According to r²SCAN with HSE06 band edges, interstitial N in alpha-Si3N4 (P31c) (in the growth that favours it most) has a formation energy at the VBM for charge state +1 of 3.75 eV, a formation energy at the VBM for charge state 0 of 6.38 eV, a formation energy at the VBM for charge state -1 of 8.52 eV and a formation energy at the VBM for charge state -3 of 16.17 eV.